According to DFT (PBEsol), ScPb2PS6 [Fm-3m] has an atomic volume of 20.5 A^3/atom.
At the MACE-MPA-0 (machine-learned potential) level, B6N5P [Cm] (biaxially strained by -2% in the (010) plane) shows a strain energy E_s of 11.68 meV per atom and an average in-plane stress (σ_xx + σ_yy)/2 (tensile > 0) of -13.71 GPa.